{"compound": "gas-phase dissociative ionization e⁻ + BBr3(NHMe2) → BBr2(NHMe2)⁺ + Br + 2 e⁻", "method": "PBE0-D3(BJ)//ωB97X-D3(BJ)", "remark": "not checked against measurements", "thermochemical threshold energy at 0 K [eV]": 9.45}
{"compound": "vapor-phase oxidative addition (OA) step NiCl2 + CH3OH → NiH(CH3O)Cl2", "method": "ωB97X-D3(BJ)", "remark": "a species has a lower, rearranged form; a species is a high-lying triplet, not what would really form", "reaction entropy at 298 K and 1 bar [J/(mol K)]": -122.0, "zero-point contribution to the reaction enthalpy [kJ/mol]": -12.5}
{"compound": "tetragonal (P42/nmc) HfO2:Lu with Lu at a cation-site fraction of 6.25% and compensating V_O at an O-site fraction of 1.56%", "system": "epitaxially strained to the (001) plane of the polar phase at -2% biaxial strain, in its own lowest-energy orientation, single Hf30Lu2O63 SQS", "method": "PBEsol", "remark": "not checked against measurements", "shortest edge of the pseudocubic cell [Å]": 4.928, "middle edge of the pseudocubic cell [Å]": 5.102, "longest edge of the pseudocubic cell [Å]": 5.131}
{"compound": "bare hexagonal La2O3(0001)", "system": "Cl atom (bonded to 3 La of the surface) of reacted SiCl4 (split into Cl3Si (on La and O) and Cl (on La)), coverage 0.83 per nm²", "method": "PBEsol ΔSCF on r2SCAN+rVV10 geometries", "remark": "not checked against measurements; other products may be lower; a little less sure, as it converged slowly", "core-level Cl 2p3/2 binding-energy shift (relative to Cl bonded to Si in gaseous SiCl4) [eV]": -4.30}